First-principles data

CoMnNi (space group #156), +3% biaxial strain in the (0001) plane by WC => density of states within about 0.2 eV of the Fermi level 1.508 states/eV per atom, mean Fermi velocity 2.554 10⁵ m/s, spin polarisation near the Fermi level 3.76 %, largest spin moment on one atom 0.867 μB
AuIn$_{4}$ (space group #139), on the lattice of CuIn4 by PBEsol => density of states within about 0.2 eV of the Fermi level 0.399 states/eV per atom